Simulation summary

Q: What does r2SCAN give for KSmPdO3 (C2/m)?
A: The K rms displacement from equilibrium along a, ⟨u_a²⟩^(1/2), at 298 K is 0.101 Å, the rms displacement of K along the b axis at 298 K is 0.125 Å, the rms thermal displacement of K atoms parallel to c at 298 K is 0.106 Å, the Sm rms displacement from equilibrium along a, ⟨u_a²⟩^(1/2), at 298 K is 0.062 Å, the rms displacement of Sm along the b axis at 298 K is 0.072 Å and the rms thermal displacement of Sm atoms parallel to c at 298 K is 0.092 Å.

Task: estimate the r2SCAN result for aragonite-type SrCO₃.
Answer: Sr rms displacement from equilibrium along a, ⟨u_a²⟩^(1/2), at 298 K 0.093 Å, rms displacement of Sr along the b axis at 298 K 0.084 Å, rms thermal displacement of Sr atoms parallel to c at 298 K 0.085 Å, C rms displacement from equilibrium along a, ⟨u_a²⟩^(1/2), at 298 K 0.087 Å, rms displacement of C along the b axis at 298 K 0.083 Å and rms thermal displacement of C atoms parallel to c at 298 K 0.089 Å

Task: estimate the r2SCAN+rVV10 result for Ba3Mg2As4 (C2/m).
Answer: As rms displacement from equilibrium along a, ⟨u_a²⟩^(1/2), at 298 K 0.096 Å, rms displacement of As along the b axis at 298 K 0.108 Å and rms thermal displacement of As atoms parallel to c at 298 K 0.098 Å

Task: estimate the r2SCAN result for Ba1 O5 Pr2 Zn1 (#140).
Answer: rms thermal displacement of O atoms parallel to c at 298 K 0.090 Å and rms vibrational amplitude of oxygen in a direction perpendicular to c at 298 K 0.096 Å

Q: What does r2SCAN+rVV10 give for Sr2CaS3 (Immm)?
A: The S rms displacement from equilibrium along a, ⟨u_a²⟩^(1/2), at 298 K is 0.090 Å, the rms displacement of S along the b axis at 298 K is 0.092 Å and the rms thermal displacement of S atoms parallel to c at 298 K is 0.090 Å.

Q: What does r2SCAN give for Cu3 P1 S4 (#31)?
A: The S rms displacement from equilibrium along a, ⟨u_a²⟩^(1/2), at 298 K is 0.089 Å, the rms displacement of S along the b axis at 298 K is 0.089 Å and the rms thermal displacement of S atoms parallel to c at 298 K is 0.084 Å.

Task: estimate the r2SCAN+rVV10 result for Ba1 H1 I1 (#129).
Answer: rms thermal displacement of Ba atoms parallel to c at 298 K 0.128 Å, rms vibrational amplitude of barium in a direction perpendicular to c at 298 K 0.103 Å, rms thermal displacement of H atoms parallel to c at 298 K 0.174 Å, rms vibrational amplitude of hydrogen in a direction perpendicular to c at 298 K 0.172 Å, rms thermal displacement of I atoms parallel to c at 298 K 0.129 Å and rms vibrational amplitude of iodine in a direction perpendicular to c at 298 K 0.121 Å

Task: estimate the r2SCAN result for La2 O6 Rh1 Zn1 (#14).
Answer: Rh rms displacement from equilibrium along a, ⟨u_a²⟩^(1/2), at 298 K 0.056 Å, rms displacement of Rh along the b axis at 298 K 0.058 Å, rms thermal displacement of Rh atoms parallel to c at 298 K 0.058 Å, O rms displacement from equilibrium along a, ⟨u_a²⟩^(1/2), at 298 K 0.085 Å, rms displacement of O along the b axis at 298 K 0.090 Å and rms thermal displacement of O atoms parallel to c at 298 K 0.086 Å

Q: What does r2SCAN+rVV10 give for Au3 O2 Rb5 (#55)?
A: The Rb rms displacement from equilibrium along a, ⟨u_a²⟩^(1/2), at 298 K is 0.166 Å, the rms displacement of Rb along the b axis at 298 K is 0.162 Å, the rms thermal displacement of Rb atoms parallel to c at 298 K is 0.166 Å, the Au rms displacement from equilibrium along a, ⟨u_a²⟩^(1/2), at 298 K is 0.171 Å, the rms displacement of Au along the b axis at 298 K is 0.163 Å and the rms thermal displacement of Au atoms parallel to c at 298 K is 0.160 Å.

Task: estimate the r2SCAN result for YSi3N5 (P212121).
Answer: N rms displacement from equilibrium along a, ⟨u_a²⟩^(1/2), at 298 K 0.072 Å, rms displacement of N along the b axis at 298 K 0.073 Å and rms thermal displacement of N atoms parallel to c at 298 K 0.075 Å

Q: What does r2SCAN+rVV10 give for K2CuTaSe4 (Fddd)?
A: The K rms displacement from equilibrium along a, ⟨u_a²⟩^(1/2), at 298 K is 0.171 Å, the rms displacement of K along the b axis at 298 K is 0.173 Å, the rms thermal displacement of K atoms parallel to c at 298 K is 0.175 Å, the Cu rms displacement from equilibrium along a, ⟨u_a²⟩^(1/2), at 298 K is 0.110 Å, the rms displacement of Cu along the b axis at 298 K is 0.161 Å and the rms thermal displacement of Cu atoms parallel to c at 298 K is 0.172 Å.

Q: What does r2SCAN+rVV10 give for Ba6 S5 Se1 (#12)?
A: The Ba rms displacement from equilibrium along a, ⟨u_a²⟩^(1/2), at 298 K is 0.101 Å, the rms displacement of Ba along the b axis at 298 K is 0.101 Å, the rms thermal displacement of Ba atoms parallel to c at 298 K is 0.101 Å, the Se rms displacement from equilibrium along a, ⟨u_a²⟩^(1/2), at 298 K is 0.104 Å, the rms displacement of Se along the b axis at 298 K is 0.104 Å and the rms thermal displacement of Se atoms parallel to c at 298 K is 0.104 Å.

Q: What does r2SCAN+U give for alpha-MnSO₄?
A: The O rms displacement from equilibrium along a, ⟨u_a²⟩^(1/2), at 298 K is 0.102 Å, the rms displacement of O along the b axis at 298 K is 0.107 Å and the rms thermal displacement of O atoms parallel to c at 298 K is 0.106 Å.

Task: estimate the r2SCAN result for Cr2 Se3 (#163).
Answer: rms thermal displacement of Cr atoms parallel to c at 298 K 0.081 Å, rms vibrational amplitude of chromium in a direction perpendicular to c at 298 K 0.078 Å, rms thermal displacement of Se atoms parallel to c at 298 K 0.088 Å and rms vibrational amplitude of selenium in a direction perpendicular to c at 298 K 0.080 Å

Task: estimate the r2SCAN+rVV10 result for Ba2Zn2P3 (C2/m).
Answer: P rms displacement from equilibrium along a, ⟨u_a²⟩^(1/2), at 298 K 0.089 Å, rms displacement of P along the b axis at 298 K 0.096 Å and rms thermal displacement of P atoms parallel to c at 298 K 0.091 Å

Task: estimate the r2SCAN result for CaZnOS (P63mc).
Answer: rms thermal displacement of S atoms parallel to c at 298 K 0.099 Å and rms vibrational amplitude of sulfur in a direction perpendicular to c at 298 K 0.085 Å

Task: estimate the r2SCAN result for ScIn(PO4)2 (I-4m2).
Answer: rms thermal displacement of Sc atoms parallel to c at 298 K 0.059 Å, rms vibrational amplitude of scandium in a direction perpendicular to c at 298 K 0.066 Å, rms thermal displacement of In atoms parallel to c at 298 K 0.056 Å, rms vibrational amplitude of indium in a direction perpendicular to c at 298 K 0.065 Å, rms thermal displacement of P atoms parallel to c at 298 K 0.051 Å and rms vibrational amplitude of phosphorus in a direction perpendicular to c at 298 K 0.063 Å

Q: What does r2SCAN+U give for Fe1 O6 Pt1 Sr2 (#14)?
A: The Pt rms displacement from equilibrium along a, ⟨u_a²⟩^(1/2), at 298 K is 0.050 Å, the rms displacement of Pt along the b axis at 298 K is 0.051 Å, the rms thermal displacement of Pt atoms parallel to c at 298 K is 0.050 Å, the O rms displacement from equilibrium along a, ⟨u_a²⟩^(1/2), at 298 K is 0.090 Å, the rms displacement of O along the b axis at 298 K is 0.095 Å and the rms thermal displacement of O atoms parallel to c at 298 K is 0.090 Å.

Q: What does r2SCAN give for Au1 Na2 O2 Rb1 (#58)?
A: The Rb rms displacement from equilibrium along a, ⟨u_a²⟩^(1/2), at 298 K is 0.130 Å, the rms displacement of Rb along the b axis at 298 K is 0.198 Å, the rms thermal displacement of Rb atoms parallel to c at 298 K is 0.123 Å, the Na rms displacement from equilibrium along a, ⟨u_a²⟩^(1/2), at 298 K is 0.142 Å, the rms displacement of Na along the b axis at 298 K is 0.146 Å and the rms thermal displacement of Na atoms parallel to c at 298 K is 0.123 Å.

Q: What does r2SCAN+U give for Cl1 O4 P1 U1 (#63)?
A: The O rms displacement from equilibrium along a, ⟨u_a²⟩^(1/2), at 298 K is 0.106 Å, the rms displacement of O along the b axis at 298 K is 0.094 Å, the rms thermal displacement of O atoms parallel to c at 298 K is 0.114 Å, the Cl rms displacement from equilibrium along a, ⟨u_a²⟩^(1/2), at 298 K is 0.100 Å, the rms displacement of Cl along the b axis at 298 K is 0.100 Å and the rms thermal displacement of Cl atoms parallel to c at 298 K is 0.185 Å.

Q: What does r2SCAN+U give for Ba1 Cr2 La2 O7 (#139)?
A: The rms thermal displacement of O atoms parallel to c at 298 K is 0.079 Å and the rms vibrational amplitude of oxygen in a direction perpendicular to c at 298 K is 0.085 Å.

Q: What does r2SCAN+rVV10 give for DyCo(CN)₆·4H₂O (#63)?
A: The N rms displacement from equilibrium along a, ⟨u_a²⟩^(1/2), at 298 K is 0.151 Å, the rms displacement of N along the b axis at 298 K is 0.160 Å, the rms thermal displacement of N atoms parallel to c at 298 K is 0.137 Å, the H rms displacement from equilibrium along a, ⟨u_a²⟩^(1/2), at 298 K is 0.258 Å, the rms displacement of H along the b axis at 298 K is 0.220 Å and the rms thermal displacement of H atoms parallel to c at 298 K is 0.187 Å.

Q: What does r2SCAN+U give for Mg14 Ni1 O16 Zn1 (#47)?
A: The Ni rms displacement from equilibrium along a, ⟨u_a²⟩^(1/2), at 298 K is 0.058 Å, the rms displacement of Ni along the b axis at 298 K is 0.059 Å, the rms thermal displacement of Ni atoms parallel to c at 298 K is 0.057 Å, the O rms displacement from equilibrium along a, ⟨u_a²⟩^(1/2), at 298 K is 0.063 Å, the rms displacement of O along the b axis at 298 K is 0.063 Å and the rms thermal displacement of O atoms parallel to c at 298 K is 0.063 Å.

Q: What does r2SCAN give for Bi1 O4 Zr1 (#2)?
A: The Bi rms displacement from equilibrium along a, ⟨u_a²⟩^(1/2), at 298 K is 0.071 Å, the rms displacement of Bi along the b axis at 298 K is 0.074 Å, the rms thermal displacement of Bi atoms parallel to c at 298 K is 0.071 Å, the Zr rms displacement from equilibrium along a, ⟨u_a²⟩^(1/2), at 298 K is 0.067 Å, the rms displacement of Zr along the b axis at 298 K is 0.072 Å and the rms thermal displacement of Zr atoms parallel to c at 298 K is 0.068 Å.